First-principles data

Sn incorporated on the Al sublattice (Sn_Al) in 2H-AlP (substitution level 1/18) was studied in LDA (remark: doubtful: it includes the strain energy of another functional's geometry), where its energy of substitution equals 1.95 eV.
Within PBEsol, the ordered NbW0.5Mo0.5(010) surface (space group Cmm2) (d_slab = 9.2 Å) is found to have an electronic density of states near the Fermi level (within about 0.2 eV) of 0.899 states/eV per atom.
Within PET-OMat-S (machine-learned potential), Co4Pt3Cu5 (space group Pmm2) is found to have a ΔEf of 0.04 eV atom⁻¹.
Ta2NbC3 (space group C2/m) was studied in PW91, where its electronic density of states near the Fermi level (within about 0.4 eV) equals 0.316 states/eV per atom.
Within PBEsol+D3(BJ), As incorporated on the Ge sublattice (As_Ge) (next to 1 Ge and 3 Sn) in SnGeSi (space group P3m1) (substitution level 1/8) (remark: doubtful) is found to have an electronic density of states near the Fermi level (within about 0.4 eV) of 0.152 states/eV per atom.
Within PBEsol, CoIr2Si6 (space group Immm) is found to have an electronic density of states near the Fermi level (within about 0.4 eV) of 0.369 states/eV per atom.
Within PET-OMat-S (machine-learned potential), ordered AlSb0.5As0.5 (space group P-4m2) is found to have an average volume per atom of 26.8 Å³/atom.
delafossite LaCuO2 was studied in PBE+D3, where its calculated widest band gap in the vicinity of the Fermi level equals 2.582 eV and its calculated energy of the lowest unoccupied state relative to the highest occupied state equals 2.582 eV.
the Ge2Sn(10-11) surface (space group P-3m1) (10.5 Å layer with hydrogen surface passivation) was studied in PBE, where its nucleus-to-nucleus film thickness excluding hydrogen atoms equals 8.287 angstrom and its closest contact distance among atoms other than hydrogen equals 2.497 angstrom.
A neutral S vacancy (V_S) (site 4 of 5) in ZnS (space group Cm) (in the zinc-rich limit, using a cell of 30 atoms) was studied in PBE, where its defect formation energy equals 1.95 eV.
A neutral S vacancy (V_S) in proustite Ag3AsS3 (28-site supercell) was studied in PBEsol, where its average outward relaxation of the first-neighbor shell around the defect equals -0.481 angstrom and its largest displacement of a host atom equals 1.364 angstrom.
the Cd3ZnS2Se2(11-20) surface (space group R3m) (d_slab = 4.1 Å) was studied in PBE+D3, where its ionisation energy equals 5.94 eV.
the NbMo2(10-10) surface (space group P-3m1) (d_slab = 10.5 Å) was studied in AM05, where its calculated Eg equals 0.00 eV.
Within EAM (force field), the TaW2Mo(001) surface (space group C2/c) (d_slab = 9.0 Å) is found to have a γ_surf of 2.33 J/m^2.
Within HSE06@PBE, SiGe (space group Pmma) is found to have a calculated Eg^dir of 1.136 eV.
Within PBEsol, the ordered Sc0.5Al0.5N(11-20) surface (space group R-3m) (d_slab = 6.1 Å) is found to have an average nearest-neighbor distance of 1.937 angstrom, a film thickness (nucleus to nucleus) of 4.659 angstrom and a shortest interatomic distance of 1.890 angstrom.